Task: estimate the optB88-vdW result for PbHOBr (P63mc).
Answer: polycrystalline shear modulus in the Voigt-Reuss-Hill approximation 10.39 GPa, Young's modulus (Voigt–Reuss–Hill average) 28.67 GPa, C11 52.90 GPa, C12 37.75 GPa and C13 27.91 GPa

As measured, Mg2TiO4 (Fd-3m) has a formation enthalpy of -2164 kJ/mol (298 K).
Q: What does r2SCAN meta-GGA give for dimagnesium titanate (Mg2TiO4) (I-42d)?
A: The enthalpy of formation is -3.10 eV atom⁻¹.

Q: What does GAM give for Ba2CuNi3P8 (P-4m2) (-3.6% [110] uniaxial strain)?
A: The calculated band gap is 0.00 eV.

Q: What does HSE06 hybrid DFT give for CsCaSbCl6 (P312)?
A: The strong-absorption onset (α = 10 μm⁻¹) is 4.489 eV, the optical reflectance for 589 nm light is 7.674 %, the refractive index at a wavelength of 589 nm is 1.766, the extinction coefficient at 589 nm is 0.000, the refractive index at a wavelength of 193 nm is 2.393 and the extinction coefficient at 193 nm is 0.549.

Q: What does rVV10 give for C4I4S3 (P-1) (remark: doubtful)?
A: The electron effective mass is 0.80 m0.

Task: estimate the r2SCAN meta-GGA result for Ti4AlC2O (P-6m2) (on the lattice of Ti4GaC2O).
Answer: average nearest-neighbour interatomic distance 2.201 Å and ⟨d⟩ from the Al site to its 12 NNs 2.928 Å

Q: What does r2SCAN meta-GGA give for CsH5P2O8 (P-1) (+1.5% biaxial strain in the (100) plane)?
A: The lattice constant a is 6.788 Å, the lattice constant b is 7.903 Å, the c-axis length is 8.265 Å, the ρ_calc is 2.759 g cm⁻³, the average nearest-neighbour interatomic distance is 1.326 Å and the shortest center-to-vertex distance in the H coordination polyhedron is 0.971 Å.

In the lab, U3Si (Pm-3m) shows a = 4.346 Å (δ', Cu3Au type, phase stable above 765 C). In the lab, U3Si (ε, body-centred tetragonal, I4/mcm) shows a density of 15.58 g/cm³ (theoretical density).
Q: What does DFT (PBEsol) give for triuranium silicide (U3Si) (Pm-3m)?
A: The ρ_calc is 16.69 g cm⁻³, the average nearest-neighbour interatomic distance is 2.967 Å, the lattice constant a is 4.195 Å and the shortest U–X distance (X any atom) is 2.967 Å.

Q: What does r2SCAN meta-GGA give for Ni3B2 (Immm)?
A: The mean atomic volume is 8.4 A^3/atom.

Task: estimate the HSE06 hybrid DFT result for In3AlNAs3 (P3m1).
Answer: mean atomic volume 23.5 A^3/atom

Q: What does vdW-DF-C09 give for Li2CrBr4 (C2/m) (+1.6% (010) biaxial strain)?
A: The calculated band gap is 0.42 eV.

Task: estimate the rMS-RPBEl result for In6AlN3As4 (R3m).
Answer: electronic DOS in a window of about ±0.4 eV centered on the Fermi energy 0.328 states/eV per atom

Q: What does PBEsol+SOC give for VIrSi (P-62m)?
A: The total magnetic moment per atom is 0.36 μ_B/atom.

Task: estimate the r2SCAN meta-GGA result for Ag6Si (P4/mmm).
Answer: K0 98 GPa

Q: What does PBEsol+U give for GdLi2Au3 (P4/mmm)?
A: The mean atomic volume is 17.5 A^3/atom.

Q: What does DFT (PBEsol) give for VMo2Si3C6 (P3m1)?
A: The electronic DOS in a window of about ±0.4 eV centered on the Fermi energy is 0.320 states/eV per atom.

Q: What does r2SCAN meta-GGA give for ordered In0.5Al0.5Se (I-42d)?
A: The electron effective mass is 0.36 m0.

Task: estimate the r2SCAN+rVV10 result for NiPtBi3 (P21/m).
Answer: electronic DOS in a window of about ±0.2 eV centered on the Fermi energy 0.487 states/eV per atom

Task: estimate the r2SCAN+rVV10 result for Y4RuNi3 (P4/mmm).
Answer: mean atomic volume 19.0 A^3/atom

Task: estimate the DFT-LDA result for VMnCoCu (Pmmm) (remark: doubtful).
Answer: K0 238 GPa

Experimentally, unstrained ZnSiP2 (I-42d) has a density of 3.39 g/cm³ (X-ray).
Q: What does HSE06 hybrid DFT give for zinc silicon diphosphide (ZnSiP2) (Pna21) (+1.5% [100] uniaxial strain)?
A: The lattice constant a is 6.564 Å, the lattice constant b is 7.562 Å, the c-axis length is 6.196 Å, the ρ_calc is 3.357 g cm⁻³, the average nearest-neighbour interatomic distance is 2.276 Å and the shortest center-to-vertex distance in the Si coordination polyhedron is 2.237 Å.

Task: estimate the DFT (PBEsol) result for cubic perovskite SrFeO3 (Pm-3m) (-1% biaxial strain in the (001) plane).
Answer: mean atomic volume 10.8 A^3/atom

Q: What does PET-OMat-S (machine-learned potential) give for ordered Hf0.5ZrTi0.5N (Amm2)?
A: The mean atomic volume is 15.1 A^3/atom.

Q: What does r2SCAN+rVV10 give for Sn4TeS7 (P3m1) (remark: doubtful: it includes the strain energy of another functional's geometry)?
A: The enthalpy of formation is -0.50 eV atom⁻¹.